DFT results

| crystal | symmetry | system | method | result |
|---|---|---|---|---|
| Pb7Se4Te3 | R3m | - | MACE-MPA-0 (machine-learned potential) | lowest optical phonon at the zone centre (negative if imaginary) 19.86 cm⁻¹ |
| Ag2ZrF6 | P-31m | - | DFT-LDA | mean electron mass 0.62 electron masses |
| MgSiS3 | R-3 | - | r2SCAN+D3(BJ)-ATM | mean electron mass 0.51 electron masses |
| tetragonal scheelite bismuth vanadate | - | ε_biax = -3% in the (110) plane | r2SCAN+rVV10 | energy relative to the unstrained cell 15.99 meV/atom; mean in-plane stress, positive in tension -6.728 GPa |